Simulation summary

When a (10-12)-oriented Na2O3Re surface in #193 is calculated with r²SCAN, the ionization energy is 4.30 eV.

We ran r²SCAN on a (010)-oriented Cu2KS4V surface in #40 and found that its ionization energy is 4.56 eV.

We ran r²SCAN on a (010)-oriented columbite-type zinc metavanadate surface and found that its ionization energy is 8.49 eV.

We ran r²SCAN on the (100) surface of SrCaGe in Pnma and found that its ionization energy is 2.25 eV.